Q: What does r²SCAN give for LaSc2Al3 (P4/mmm)?
A: The enthalpy of formation is -0.4 eV per atom.

Q: What does PBEsol give for K2Li2SeTe (P4mm)?
A: The enthalpy of formation is -1.1 eV per atom.

Task: estimate the r²SCAN result for CaGeF$_4$ (Amm2).
Answer: enthalpy of formation -3.1 eV per atom

Task: estimate the BEEF-vdW result for Ti$_4$AlC$_2$As (P$\bar{6}$m2).
Answer: enthalpy of formation -0.8 eV per atom

Task: estimate the MACE-MPA-0 (machine-learned potential) result for AsSeO (I4/mmm).
Answer: enthalpy of formation -0.4 eV per atom

Q: What does mBEEF give for HfRuIrIn (F-43m)?
A: The enthalpy of formation is -0.7 eV per atom.

Q: What does r²SCAN give for VPtSi (Pnma) (remark: not the ground state)?
A: The enthalpy of formation is -0.7 eV per atom.

Q: What does r²SCAN give for PtRh2Ga (Cmmm)?
A: The enthalpy of formation is -0.4 eV per atom.

Q: What does HSE06 give for Fr2K2OCl2 (I4/mmm)?
A: The enthalpy of formation is -1.6 eV per atom.

Task: estimate the r²SCAN result for Mg$_3$WN$_3$ (Cmcm).
Answer: enthalpy of formation -0.8 eV per atom

Task: estimate the r2SCAN+SOC result for In$_3$Ga$_2$As$_2$Sb$_3$ (R3m) (remark: doubtful: it includes the strain energy of another functional's geometry).
Answer: enthalpy of formation -0.3 eV per atom

Q: What does HSE06 give for FePdAl$_2$ (P4/mmm)?
A: The enthalpy of formation is -0.5 eV per atom.

Task: estimate the MACE-MPA-0 (machine-learned potential) result for SnSi$_5$ (C2/m).
Answer: enthalpy of formation 0.1 eV per atom

Q: What does mBEEF give for V$_2$CoSi$_2$ (Immm) (remark: doubtful: it includes the strain energy of another functional's geometry)?
A: The enthalpy of formation is -0.4 eV per atom.

Q: What does SOGGA give for RbHgInF$_6$ (P312) (remark: doubtful: it includes the strain energy of another functional's geometry)?
A: The enthalpy of formation is -2.2 eV per atom.

Task: estimate the PBEsol result for KAg$_3$HfSe$_4$ (P$\bar{4}$3m).
Answer: enthalpy of formation -0.7 eV per atom